Relaxed structures from a DFT study of Mn on In's site at the In core of the 90° Shockley partial in InP (F-43m)

They can include metastable forms and reference structures, such as a clean host or a free molecule. Learned potentials proposed many of the starting structures, and made any amorphous part.

The defect in the dipole's cell (In287MnP288, charge -2, net moment 4 μB), relaxed in r2SCAN:
576
Lattice="20.4103 -20.5032 0.021 22.9027 20.5032 -0.0398 0 0 16.707" pbc="T T T"
P 21.247 -17.524 0.03
In 23.641 -16.664 0.02
P 16.285 -14.096 0.031
P 23.524 -14.104 0.011
In 18.702 -13.244 0.025
P 11.419 -10.677 0.037
P 18.675 -10.679 0.015
In 13.841 -9.801 0.011
In 21.089 -9.827 0.007
P 21.132 -7.265 0.003
In 30.688 -6.45 0.001
In 8.957 -6.374 0.028
P 37.673 -3.885 0.022
P 8.865 -3.819 0.031
In 3.983 -2.983 0.027
P 39.749 -0.439 -0.009
In 1.194 0.428 0.032
P 36.887 2.932 0.023
P 7.957 2.986 -0.006
In 39.295 3.84 0.008
In 17.372 3.912 -0.01
P 31.888 6.35 0.032
P 24.598 6.419 -0.014
P 17.443 6.454 -0.003
In 34.316 7.236 0.014
In 19.833 7.297 -0.011
In 27.023 7.259 -0.008
P 19.84 9.848 -0.002
P 27.055 9.822 -0.004
In 15.045 10.653 0.018
In 22.239 10.699 -0.008
In 29.476 10.677 0.01
P 29.446 13.241 -0.004
P 22.189 13.254 -0.003
In 17.381 14.076 0.002
In 24.594 14.105 -0.008
P 24.476 16.661 -0.011
In 19.629 17.512 -0.004
P 3.628 -0.435 0.056
In 8.25 0.418 0.055
In 31.891 3.762 0.079
P 15.002 13.196 0.064
In 33.121 -3.055 0.195
In 14.53 0.6 0.206
P 33.817 -0.642 0.718
In 12.046 0.596 1.476
P 12.752 -3.724 1.939
P 35.975 -0.52 1.933
In 12.672 -6.302 2.04
P 29.971 -0.499 1.961
P 22.922 -0.425 2.039
In 25.373 0.44 1.963
P 11.432 3.044 2.022
P 25.705 2.988 2.044
In 28.171 3.808 2.047
In 6.764 3.901 2.045
In 13.793 3.946 2.048
In 9.072 7.289 2.031
P 17.638 -17.512 2.127
In 20.044 -16.657 2.119
P 19.921 -14.098 2.109
P 27.091 -14.057 2.072
In 15.029 -13.278 2.12
In 22.326 -13.248 2.098
P 15.035 -10.691 2.106
P 22.286 -10.689 2.093
P 29.454 -10.675 2.071
In 31.865 -9.886 2.079
In 10.218 -9.773 2.128
In 17.46 -9.827 2.105
In 24.686 -9.828 2.085
P 31.85 -7.354 2.072
P 17.51 -7.257 2.102
P 24.712 -7.272 2.08
P 10.234 -7.185 2.115
In 19.936 -6.404 2.091
In 27.112 -6.424 2.07
P 27.204 -3.868 2.055
P 5.236 -3.822 2.128
P 20.084 -3.841 2.089
In 22.511 -2.968 2.066
In 29.604 -3.041 2.053
In 36.507 -3.01 2.12
In 15.273 -2.929 2.062
P 15.901 -0.443 2.116
In 4.821 0.43 2.15
In 18.268 0.431 2.102
In 40.883 0.436 2.091
P 4.407 2.974 2.09
P 18.504 2.988 2.076
In 35.567 3.682 2.116
In 20.897 3.862 2.074
P 35.512 6.298 2.091
P 21.004 6.42 2.079
P 28.245 6.382 2.071
P 13.847 6.481 2.078
In 30.684 7.227 2.124
In 16.248 7.279 2.085
In 23.407 7.282 2.078
P 16.247 9.822 2.101
P 23.438 9.841 2.084
P 30.707 9.813 2.098
In 18.635 10.688 2.088
In 25.85 10.695 2.084
P 18.581 13.237 2.094
P 25.817 13.256 2.085
In 20.97 14.099 2.085
In 28.233 14.121 2.089
P 20.843 16.649 2.081
In 23.23 17.513 2.072
P 22.894 20.063 2.06
In 34.227 -6.492 2.195
In 7.657 -2.921 2.152
P 33.038 2.86 2.216
P 34.164 -3.965 2.317
P 7.269 -0.38 2.253
In 32.323 0.369 2.497
P 12.326 -0.427 3.854
In 28.8 0.421 4.011
P 30.636 -4.071 4.12
In 26.073 -2.988 4.141
In 11.646 -2.89 4.098
P 26.407 -0.44 4.115
In 37.213 0.397 4.05
P 14.929 2.976 4.12
In 10.272 3.946 4.115
In 24.506 3.853 4.14
P 10.264 6.486 4.12
P 21.238 -17.522 4.21
In 23.633 -16.665 4.2
P 16.288 -14.102 4.204
P 23.513 -14.109 4.19
In 25.905 -13.251 4.178
In 18.704 -13.249 4.196
P 11.422 -10.69 4.207
P 18.678 -10.685 4.189
P 25.855 -10.7 4.174
In 28.252 -9.867 4.162
In 13.834 -9.776 4.186
In 21.091 -9.832 4.182
P 21.131 -7.272 4.176
P 28.244 -7.329 4.16
P 13.859 -7.189 4.162
In 30.659 -6.587 4.162
In 16.307 -6.368 4.19
In 23.537 -6.406 4.167
In 9.034 -6.247 4.205
P 37.696 -3.866 4.208
P 16.425 -3.803 4.194
P 23.666 -3.848 4.157
P 9.073 -3.641 4.21
In 3.944 -2.994 4.202
In 18.889 -2.964 4.175
P 3.56 -0.45 4.183
P 19.347 -0.431 4.231
P 39.701 -0.43 4.165
In 1.151 0.428 4.185
In 14.716 0.404 4.193
In 21.777 0.439 4.164
P 29.353 2.939 4.162
P 22.084 2.99 4.155
P 36.88 2.96 4.195
P 7.884 3.107 4.152
In 17.314 3.84 4.157
In 39.299 3.835 4.171
P 31.881 6.338 4.232
P 17.41 6.399 4.172
P 24.617 6.417 4.157
In 34.316 7.22 4.179
In 12.661 7.298 4.163
In 19.803 7.265 4.167
In 27.041 7.272 4.157
P 12.648 9.834 4.163
P 19.824 9.821 4.174
P 27.083 9.843 4.166
In 15.054 10.639 4.195
In 22.222 10.685 4.171
In 29.506 10.722 4.179
P 15.026 13.173 4.235
P 22.173 13.24 4.175
P 29.513 13.305 4.17
In 17.388 14.09 4.186
In 24.576 14.094 4.17
P 24.444 16.648 4.166
In 19.649 17.532 4.171
In 31.865 3.748 4.298
In 32.935 -3.119 4.4
In 8.373 0.59 4.379
P 32.238 -0.63 4.984
In 10.854 0.596 5.637
P 30.179 -0.647 5.884
P 27.179 -3.898 6.235
In 29.581 -3.137 6.195
In 22.512 -2.977 6.25
P 36.158 -0.453 6.2
In 40.888 0.436 6.248
In 25.322 0.457 6.233
P 11.441 3.041 6.175
P 25.683 3 6.242
In 20.889 3.846 6.24
In 28.133 3.846 6.225
In 13.828 3.866 6.221
P 13.842 6.421 6.233
In 9.069 7.287 6.216
In 23.405 7.267 6.244
P 17.623 -17.513 6.308
In 20.033 -16.662 6.302
P 19.913 -14.102 6.29
P 27.089 -14.068 6.279
In 22.32 -13.254 6.282
In 15.073 -13.231 6.292
P 15.052 -10.658 6.274
P 22.28 -10.694 6.274
P 29.452 -10.674 6.252
In 31.858 -9.866 6.274
In 10.22 -9.78 6.293
In 17.476 -9.817 6.277
In 24.68 -9.835 6.263
P 17.522 -7.254 6.267
P 24.702 -7.28 6.258
P 31.845 -7.333 6.275
P 10.233 -7.191 6.289
In 27.106 -6.451 6.252
In 34.237 -6.501 6.337
In 19.945 -6.404 6.265
In 12.671 -6.307 6.274
P 5.21 -3.853 6.279
P 20.088 -3.846 6.257
P 12.741 -3.723 6.279
In 36.496 -2.995 6.286
In 7.62 -2.931 6.272
In 15.242 -2.915 6.305
P 7.003 -0.442 6.304
P 22.911 -0.435 6.262
In 4.638 0.42 6.307
In 18.108 0.436 6.306
P 4.391 2.978 6.274
P 18.483 2.981 6.25
In 35.655 3.825 6.299
In 6.761 3.886 6.266
P 20.999 6.407 6.251
P 28.234 6.409 6.255
P 35.56 6.396 6.274
In 30.673 7.25 6.299
In 16.234 7.263 6.261
P 16.242 9.81 6.283
P 23.434 9.827 6.255
P 30.703 9.828 6.273
In 18.631 10.678 6.263
In 25.847 10.677 6.254
P 18.583 13.227 6.27
P 25.805 13.237 6.254
In 20.969 14.102 6.264
In 28.219 14.097 6.251
P 20.843 16.654 6.263
In 23.231 17.521 6.259
P 22.918 20.074 6.257
P 34.179 -3.97 6.421
P 15.649 -0.377 6.42
P 33.223 2.936 6.386
In 33.784 0.428 6.729
P 10.569 -0.452 7.99
In 29.127 0.422 8.125
P 26.62 -0.434 8.23
In 28.276 -9.833 8.344
P 28.287 -7.284 8.342
P 13.886 -7.226 8.348
In 23.542 -6.401 8.348
P 30.736 -3.904 8.323
P 23.682 -3.84 8.337
In 26.093 -2.962 8.318
In 11.275 -2.911 8.271
P 39.749 -0.439 8.348
In 21.723 0.442 8.335
In 37.315 0.368 8.317
P 7.948 2.971 8.322
P 22.057 2.99 8.339
P 29.398 2.967 8.284
P 15.006 3.106 8.332
In 10.295 3.914 8.263
In 17.378 3.909 8.342
In 24.482 3.86 8.329
P 24.596 6.417 8.341
P 10.26 6.455 8.295
P 17.442 6.452 8.348
In 12.663 7.263 8.317
In 19.832 7.295 8.341
In 27.022 7.257 8.347
P 12.653 9.801 8.326
P 27.053 9.82 8.349
In 22.238 10.697 8.345
P 29.443 13.238 8.348
In 24.59 14.102 8.345
P 24.469 16.657 8.342
P 21.242 -17.523 8.393
In 23.637 -16.664 8.388
P 16.284 -14.096 8.386
P 23.523 -14.104 8.372
In 18.701 -13.244 8.38
In 25.908 -13.219 8.362
P 11.419 -10.678 8.389
P 18.675 -10.679 8.37
P 25.873 -10.669 8.354
In 13.841 -9.801 8.37
In 21.089 -9.827 8.362
P 21.131 -7.265 8.357
In 30.688 -6.452 8.355
In 8.953 -6.378 8.379
In 16.325 -6.393 8.362
P 37.672 -3.885 8.375
P 8.858 -3.823 8.375
P 16.468 -3.836 8.359
In 3.975 -2.985 8.379
In 18.912 -2.983 8.353
P 19.308 -0.443 8.37
In 1.17 0.427 8.407
In 8.193 0.394 8.374
P 36.887 2.932 8.378
In 31.891 3.761 8.432
In 39.294 3.84 8.364
P 31.888 6.349 8.385
In 34.316 7.235 8.366
P 19.839 9.846 8.352
In 15.044 10.653 8.37
In 29.475 10.673 8.364
P 15.001 13.195 8.416
P 22.186 13.251 8.35
In 17.38 14.075 8.356
In 19.627 17.511 8.351
In 33.12 -3.056 8.547
P 3.594 -0.442 8.453
In 14.529 0.597 8.544
P 33.816 -0.644 9.069
In 12.021 0.626 9.757
P 12.732 -3.699 10.316
P 29.975 -0.5 10.313
P 35.975 -0.52 10.29
In 25.374 0.44 10.32
P 11.437 3.067 10.345
P 27.105 -14.085 10.434
P 22.286 -10.689 10.448
P 29.457 -10.688 10.427
In 31.866 -9.89 10.43
In 24.686 -9.828 10.443
P 31.85 -7.358 10.425
P 24.713 -7.273 10.434
In 19.937 -6.406 10.447
In 27.114 -6.426 10.425
In 12.665 -6.284 10.404
P 27.206 -3.871 10.408
P 20.086 -3.845 10.448
In 22.511 -2.97 10.422
In 29.605 -3.042 10.406
In 15.256 -2.925 10.425
P 22.923 -0.428 10.402
P 4.429 2.97 10.448
P 18.484 2.983 10.439
P 25.704 2.987 10.4
In 28.17 3.808 10.401
In 6.802 3.866 10.407
In 20.882 3.856 10.432
In 13.796 3.963 10.389
P 35.511 6.298 10.444
P 20.996 6.414 10.434
P 28.245 6.381 10.425
P 13.847 6.493 10.426
In 9.083 7.273 10.393
In 16.25 7.282 10.437
In 23.401 7.278 10.432
P 23.435 9.837 10.437
In 18.635 10.688 10.442
In 25.847 10.692 10.438
P 18.58 13.237 10.448
P 25.814 13.254 10.438
In 20.97 14.098 10.439
In 28.231 14.117 10.44
P 20.842 16.648 10.435
In 23.23 17.511 10.427
P 22.884 20.06 10.435
P 17.637 -17.513 10.484
In 20.042 -16.657 10.479
P 19.92 -14.098 10.465
In 15.028 -13.278 10.475
In 22.324 -13.247 10.457
P 15.035 -10.692 10.463
In 10.218 -9.775 10.48
In 17.46 -9.829 10.46
P 17.511 -7.259 10.46
P 10.232 -7.187 10.465
In 34.226 -6.494 10.548
P 5.232 -3.826 10.476
In 36.507 -3.01 10.475
In 7.654 -2.931 10.5
P 15.799 -0.424 10.531
In 4.843 0.426 10.516
In 18.194 0.429 10.485
In 40.876 0.435 10.453
In 35.566 3.682 10.47
In 30.683 7.226 10.478
P 16.248 9.824 10.453
P 30.707 9.811 10.452
P 7.309 -0.384 10.619
P 33.038 2.86 10.569
P 34.164 -3.966 10.67
In 32.326 0.368 10.85
P 11.993 -0.308 12.207
In 28.805 0.421 12.363
In 37.21 0.397 12.406
P 23.519 -14.111 12.543
In 25.915 -13.261 12.531
P 18.678 -10.687 12.542
P 25.86 -10.708 12.527
In 28.256 -9.873 12.516
In 13.831 -9.772 12.54
In 21.09 -9.834 12.535
P 21.133 -7.274 12.529
P 28.246 -7.334 12.513
P 13.856 -7.184 12.517
In 30.66 -6.59 12.516
In 16.305 -6.366 12.544
In 23.538 -6.406 12.519
P 30.637 -4.073 12.474
P 23.67 -3.85 12.509
P 16.417 -3.802 12.549
In 18.883 -2.968 12.53
In 26.076 -2.989 12.494
In 11.585 -2.834 12.46
P 3.584 -0.451 12.547
P 26.414 -0.442 12.466
P 39.695 -0.433 12.525
In 1.169 0.429 12.544
In 21.759 0.437 12.516
P 29.355 2.939 12.515
P 14.886 2.99 12.482
P 22.076 2.987 12.51
P 36.878 2.96 12.55
P 7.958 3.062 12.511
In 17.285 3.834 12.517
In 39.296 3.834 12.526
In 10.339 3.918 12.492
In 24.5 3.851 12.493
P 17.4 6.395 12.526
P 24.613 6.415 12.51
P 10.279 6.464 12.479
In 34.315 7.221 12.532
In 12.665 7.302 12.519
In 19.796 7.261 12.521
In 27.037 7.269 12.51
P 12.649 9.836 12.516
P 19.822 9.818 12.528
P 27.079 9.84 12.519
In 15.055 10.64 12.549
In 22.221 10.683 12.525
In 29.502 10.717 12.532
P 22.174 13.239 12.528
P 29.506 13.298 12.523
In 17.388 14.089 12.54
In 24.577 14.093 12.524
P 24.45 16.648 12.52
In 19.649 17.531 12.525
P 21.251 -17.521 12.564
In 23.65 -16.666 12.554
P 16.287 -14.103 12.557
In 18.702 -13.249 12.551
P 11.421 -10.689 12.561
In 9.027 -6.265 12.557
P 37.696 -3.867 12.562
P 9.052 -3.667 12.559
In 3.952 -2.997 12.556
P 19.324 -0.433 12.585
In 14.496 0.435 12.564
P 31.881 6.338 12.585
P 15.026 13.173 12.589
In 8.551 0.555 12.711
In 31.866 3.748 12.652
In 32.936 -3.12 12.754
P 32.24 -0.631 13.338
P 30.181 -0.647 14.237
Mn 11.06 0.6 14.18
In 29.582 -3.137 14.549
P 19.914 -14.102 14.642
P 27.105 -14.086 14.625
In 22.32 -13.254 14.632
In 15.071 -13.232 14.644
P 15.052 -10.659 14.624
P 22.28 -10.694 14.626
P 29.456 -10.683 14.606
In 31.86 -9.867 14.629
In 10.221 -9.78 14.648
In 17.476 -9.818 14.629
In 24.68 -9.834 14.611
P 17.524 -7.257 14.617
P 24.703 -7.28 14.609
P 31.845 -7.334 14.63
P 10.232 -7.191 14.644
In 27.106 -6.451 14.603
In 19.946 -6.406 14.616
In 12.663 -6.286 14.621
P 20.09 -3.85 14.606
P 27.181 -3.898 14.588
P 5.221 -3.843 14.635
P 12.717 -3.698 14.619
In 22.513 -2.979 14.6
In 36.496 -2.996 14.639
In 7.638 -2.939 14.631
P 36.157 -0.454 14.554
P 7.13 -0.423 14.642
P 22.919 -0.438 14.601
In 4.728 0.426 14.633
In 18.055 0.436 14.642
In 40.89 0.437 14.601
In 25.327 0.457 14.579
P 4.421 2.979 14.621
P 11.434 2.966 14.563
P 18.468 2.978 14.602
P 25.684 3 14.592
In 20.877 3.843 14.592
In 28.134 3.847 14.577
In 6.803 3.863 14.616
In 13.79 3.877 14.592
P 13.837 6.429 14.594
P 20.995 6.405 14.604
P 28.234 6.409 14.607
P 35.559 6.397 14.628
In 9.083 7.276 14.572
In 16.232 7.262 14.618
In 23.402 7.267 14.597
P 16.242 9.81 14.637
P 23.434 9.828 14.609
P 30.703 9.828 14.627
In 18.63 10.678 14.616
In 25.847 10.68 14.608
P 18.584 13.227 14.624
P 25.81 13.242 14.608
In 20.971 14.102 14.618
In 28.225 14.103 14.607
P 20.847 16.655 14.616
In 23.235 17.521 14.612
P 22.92 20.073 14.605
P 17.626 -17.513 14.659
In 20.036 -16.663 14.651
In 34.237 -6.501 14.691
In 15.221 -2.905 14.653
P 15.578 -0.359 14.741
P 33.222 2.936 14.741
In 35.653 3.826 14.653
In 30.673 7.25 14.653
P 34.179 -3.97 14.775
In 33.784 0.428 15.084
P 10.615 -0.417 16.358
In 29.127 0.422 16.478
In 11.272 -2.881 16.634
P 26.619 -0.433 16.581
P 29.398 2.967 16.637
In 10.317 3.906 16.631
In 25.908 -13.215 16.696
P 25.873 -10.666 16.699
In 28.276 -9.829 16.691
P 28.287 -7.281 16.694
P 13.887 -7.227 16.685
In 16.325 -6.392 16.707
In 23.542 -6.401 16.7
P 30.737 -3.902 16.677
P 16.467 -3.836 16.694
P 23.683 -3.84 16.689
In 18.912 -2.981 16.698
In 26.093 -2.961 16.67
P 19.322 -0.444 16.676
In 21.733 0.443 16.666
In 37.316 0.369 16.669
P 22.061 2.991 16.684
P 15 3.112 16.687
In 24.484 3.862 16.678
P 10.264 6.451 16.659
In 12.662 7.267 16.68
P 12.654 9.804 16.683
